DFT results

At the r2SCAN on HSE06 geometries level, Ag on Al's site in wurtzite AlN [P63mc] (charge -1, spin 1/2, about C3v symmetry, nucleus: N with 3 Al at 1.81 to 1.84 Å and 1 Ag at 2.18 Å, 3.49 Å from the atom with the most spin, mean of 3 alike) (remark: in a test radical the isotropic part was over 25% off the all-electron value) shows an isotropic ¹⁴N hyperfine coupling a of 4.39 MHz and an axial ¹⁴N hyperfine coupling b (A∥ = a + 2b) of 3.70 MHz. At the HSE06 hybrid DFT level, the Si-vacancy pair (Si_B–V_B) in c-BN (charge 0, spin 1, about Cs symmetry, nucleus: N with 3 B at 1.50 to 1.52 Å, 2.8 Å from the atom with the most spin, mean of 2 alike) shows an isotropic ¹⁴N hyperfine coupling a of 23.5 MHz, an axial ¹⁴N hyperfine coupling b (A∥ = a + 2b) of 12.3 MHz, a quadrupole coupling eQVzz/h of ¹⁴N of 0.94 MHz, a field-gradient asymmetry η of 0.34, a net spin on the atom (in its Voronoi cell) of 0.459 electrons and a net s spin on the atom (in its PAW sphere) of 0.022 electrons. According to HSE06 hybrid DFT, the As-Mg pair (As_N–Mg_Ga) in wurtzite GaN [P6₃mc] (charge 0, spin 1/2, about C3v symmetry, nucleus: N with 3 Ga at 1.91 to 1.93 Å and 1 Mg at 2.00 Å, 3.24 Å from the atom with the most spin, mean of 3 alike) has an isotropic ¹⁴N hyperfine coupling a of 7.57 MHz, an axial ¹⁴N hyperfine coupling b (A∥ = a + 2b) of 3.38 MHz, a quadrupole coupling eQVzz/h of ¹⁴N of -1.85 MHz, a field-gradient asymmetry η of 0.22, a net spin on the atom (in its Voronoi cell) of 0.064 electrons and a net s spin on the atom (in its PAW sphere) of 0.003 electrons.